Computed values

w-aluminum nitride, substitutional silicon impurity at the aluminum site next to a substitutional scandium impurity at the aluminum site, charge 0, spin 1/2, about C1 symmetry, nucleus: Al with 4 N at 1.87 to 1.90 Å, 5.32 Å from the atom with the most spin
functional: HSE
remark: the sign means little, as η is near 1
aluminum-27 nuclear quadrupole coupling eQV_zz/h: 2.08 MHz
asymmetry parameter η: 0.92